{"compound": "α-PbO2-type TiO2 supercell (8 formula units) containing 1 Al_Ti and 1 Cl_O substitutional defects", "system": "space group P1, fully optimized lattice, most stable atomic arrangement found", "method": "HSE06 on r2SCAN+rVV10 geometries", "remark": "not checked against measurements; the α-PbO2-type cell's phonons weren't tested", "calculated energy band gap [eV]": 4.06}
{"compound": "Si-doped wurtzite Al0.67Sc0.33N with Si on 12.5% of cation sites and charge-compensating vacancies on 4.17% of cation sites", "system": "no applied stress, one quasirandom Al24Sc16Si6N48 supercell, single-domain homogeneous reversal by way of the h-BN-type structure", "method": "HSE06 on r2SCAN+rVV10 geometries", "calculated energy band gap (at the transition state) [eV]": 2.98}
{"compound": "monoclinic (P21/c) ZrO2 with S on 3.12% of the anion sites", "system": "σ = 0, Zr32O62S2 supercell", "method": "DFT-HSE06", "remark": "not checked against measurements", "calculated energy band gap (counting any defect levels) [eV]": 3.63}
{"compound": "non-polar orthorhombic (Pbcn) HfO2 with Al on 12.5% of the cation sites and compensating vacancies on 3.12% of the O sites", "system": "stress-free, one quasi-random Hf28Al4O62 cell", "method": "HSE06 on r2SCAN+rVV10 geometries", "remark": "not checked against measurements", "calculated energy band gap (counting any defect levels) [eV]": 5.59}
{"compound": "Hf-doped wurtzite Al0.67Sc0.33N with Hf on 6.25% of cation sites and charge-compensating vacancies on 2.08% of cation sites", "system": "zero pressure, one Al28Sc16Hf3N48 SQS", "method": "DFT-PBEsol", "remark": "the same calculation in HSE06 missed its lab check", "calculated energy band gap (counting any defect levels) [eV]": 2.53}
{"compound": "tetragonal (P42/nmc) Hf0.5Zr0.5O2 with Si on 6.25% of the cation sites and uncompensated vacancies on 3.12% of the O sites", "system": "stress-free, one quasi-random Hf15Zr15Si2O62 cell", "method": "HSE06 on r2SCAN+rVV10 geometries", "remark": "not checked against measurements; the tetragonal cell is distorted, and is tetragonal only on average", "calculated energy band gap (counting any defect levels) [eV]": 1.79}
{"compound": "an SnS-type monolayer of SnS", "system": "at +4% biaxial strain, relaxed from a polar start", "method": "HSE06 on r2SCAN+rVV10 geometries", "remark": "not checked against measurements", "calculated energy band gap [eV]": 2.40}
{"compound": "hexagonal wurtzite GaN containing scandium on 50% of cation sites, arranged as whole columns along [0001]", "system": "σ = 0, Ga24Sc24N48 supercell", "method": "HSE06 on r2SCAN+rVV10 geometries", "remark": "this method missed its lab check", "calculated energy band gap (counting any defect levels) [eV]": 3.98}
{"compound": "Gd-substituted polar orthorhombic Hf0.5Zr0.5O2 with Gd on 6.25% of cation sites and 1.56% of the O sites vacant to compensate it", "system": "biaxially strained (+1%) (111) film, single Hf15Zr15Gd2O63 SQS, coherent polarization reversal through the tetragonal structure", "method": "HSE06 on r2SCAN+rVV10 geometries", "remark": "the tetragonal structure is distorted; 4f levels left out", "calculated energy band gap (at the transition state) [eV]": 5.21}
{"compound": "layered hexagonal (held flat) GaN with Li on 2.08% of the cation sites and Zr on 4.17% of the cation sites", "system": "stress-free, one quasi-random Ga45Zr2LiN48 cell", "method": "HSE06 on r2SCAN+rVV10 geometries", "remark": "this method missed its lab check", "calculated energy band gap (counting any defect levels) [eV]": 2.62}
{"compound": "vacancy-compensated Ti-doped rocksalt GaN (Ti on 18.8% and vacancies on 6.25% of all cation sites)", "system": "zero pressure, one Ga36Ti9N48 SQS", "method": "DFT-PBEsol", "remark": "the same calculation in HSE06 missed its lab check", "calculated energy band gap (counting any defect levels) [eV]": 1.30}
{"compound": "HfO2:(Al,Ta) in the polar Pca2₁ phase, on 6.25% and 6.25% of cation sites respectively", "system": "fully relaxed, one Hf28Al2Ta2O64 SQS, uniform shift-across (SA) switching path through Pbcm, O passing through the cation planes", "method": "HSE06 on r2SCAN+rVV10 geometries", "calculated energy band gap (at the transition state) [eV]": 5.30}
{"compound": "perovskite SrTiO3 with 1 Sc for Ti and 1 F for O in 8 formula units", "system": "lowest arrangement found, stress-free, space group Cm", "method": "HSE06 on r2SCAN+rVV10 geometries", "remark": "not checked against measurements", "calculated energy band gap [eV]": 3.46}
{"compound": "zinc blende AlN with B on 8.33% of the cation sites and Lu on 8.33% of the cation sites", "system": "stress-free, one quasi-random Al40B4Lu4N48 cell", "method": "DFT-r2SCAN", "remark": "the same calculation in HSE06 missed its lab check", "calculated energy band gap (counting any defect levels) [eV]": 3.41}
{"compound": "hafnium-alloyed rutile TiO2 containing 4 Hf in place of Ti per 8 formula units", "system": "SG Cm, 1 SQS cell, unstressed", "method": "DFT-PBEsol", "remark": "not checked against measurements", "calculated energy band gap [eV]": 2.40}
{"compound": "Hf0.75Zr0.25O2:Ba (3.12 cat%) in the monoclinic P21/c phase with compensating V_O on 1.56% of sites", "system": "zero pressure, one Hf23Zr8BaO63 SQS", "method": "r2SCAN+rVV10", "remark": "not checked against measurements", "calculated energy band gap (counting any defect levels) [eV]": 4.35}